DFT results

Crystal & Case & Theory & Quadrupole coupling eQVzz/h of ³⁹K [MHz] & Net spin on the atom (in its Voronoi cell) [electrons] \\
\hline
low quartz (O$_2$Si) & C$_{\mathrm{O}}$–K$_{\mathrm{i}}$ complex, charge +1, spin 1, about C1 symmetry, nucleus: K with 6 O at 2.43 to 2.85 Å and 1 C at 2.75 Å, part of the defect, 2.75 Å from the atom with the most spin & DD-PBE0 on HSE06 geometries & -5.47 & 0.034 \\